Calculated properties

r²SCAN with a full core hole run on non-crystalline InGaZnO4, O atom (neighbours Ga at 1.93 Å (which has 5 O), Zn at 2.15 Å (4 O), In at 2.23 Å (6 O), In at 2.23 Å (4 O); 2.47 Å from the defect) at an O vacancy (charge +2; the missing O was bonded to 1 In, 1 Ga and 1 Zn; nearest metals Ga at 2.1 Å, Zn at 2.1 Å, In at 2.5 Å, Ga at 3.0 Å and Zn at 3.4 Å), 1 eV smearing, energy calibration from the experimental ZnO peak position (remark: such values missed their lab check; a learned potential made the glass) finished: onset of the O K-edge absorption (where the cross-section reaches 0.25 Mb) = 531.80 eV, centroid of the O K-edge absorption (over 528 to 548 eV) = 538.42 eV, peak energy of the O K-edge absorption (1st of 4 peaks) = 533.3 eV, peak energy of the O K-edge absorption (2nd of 4 peaks) = 535.2 eV, peak energy of the O K-edge absorption (3rd of 4 peaks) = 540.0 eV, peak energy of the O K-edge absorption (4th of 4 peaks) = 544.8 eV